## C8H4Sb2 in P21/c, No. 14
HSE06+D3 results
computed band gap: 1.40 eV

## lead cadmium tin selenide Pb2Cd2SnSe5 in R3m, No. 160, R3m chemical order, 25% hetero-pairs
HSE06 results
computed band gap: 0.84 eV

## Au2In in Pnma, on the lattice of Pd2In
PBEsol results
computed band gap: 0.00 eV

## As2In3NaSe2 in P-4m2, No. 115, same cell size and shape as CuIn3As2Se2
PBE0 results
computed band gap: 2.19 eV

## GaAlN2 in P63mc
r²SCAN+D3(BJ) results
computed band gap: 3.18 eV

## C5H4P2O3Se2 in P-1, No. 2
GW (G₀W₀@r²SCAN) results
computed band gap: 3.73 eV

## intermetallic In3Pt2Ga4 in C2/m, No. 12, same cell size and shape as Mg3Pt2Ga4
WC results
computed band gap: 0.00 eV

## As3In4N in Pmm2, No. 25, (001)-plane biaxial strain: -0.75%
HSE06 results
computed band gap: 0.00 eV

## intermetallic Ta2W3 in R-3m, No. 166, -4.5% [0001] uniaxial strain
HSE06 results
computed band gap: 0.00 eV

## Al2As3Bi3Ga4 in P3m1, No. 156, same cell size and shape as Ga4Al2As3Sb3
HSE06 results
computed band gap: 0.00 eV

## GeS6Sn2 in R-3, No. 148
HSE06 results
computed band gap: 2.11 eV

## Hf3PtS2Se6 in P2/m, No. 10, +0.5% [010] uniaxial strain
HSE06+D3 results
computed band gap: 0.89 eV

## Sn2As2Se in R-3m
LDA results
computed band gap: 0.00 eV

## CdZnAsH in R-3m
LDA results
computed band gap: 0.00 eV

## intermetallic Cu7Ag2 in P-31m, No. 162, strained +1.5% in shear between [0001] and [1-100]
PBEsol results
computed band gap: 0.00 eV

## Rb2AgBr7 in I4/mmm
HSE06 results
computed band gap: 1.31 eV

## AsCl3 in R-3, at 6 GPa
evGW0@PBEsol results
computed band gap: 4.80 eV

## intermetallic Lu4FeCd3 in P4/mmm, No. 123
HSE06 results
computed band gap: 0.00 eV

## weberite-type Ag2O7Te2
HSE06 results
remark: doubtful
computed band gap: 0.60 eV

## intermetallic CrCo2 in Cm, No. 8
PBEsol+DMFT results
computed band gap: 0.00 eV

## ordered Ge0.8Si0.2C in Cm, No. 8
GFN1-xTB (tight binding) results
computed band gap: 0.00 eV

## strontium scandium tantalum oxide Sr2ScTaO6 in P4/mmm, No. 123
PBEsol results
computed band gap: 1.32 eV

## CeNiAl in P-62m
SG4 results
computed band gap: 0.00 eV

## C8H12 in C2/c, No. 15, pressurized to 4 GPa
PBEsol+D3(BJ) results
computed band gap: 5.75 eV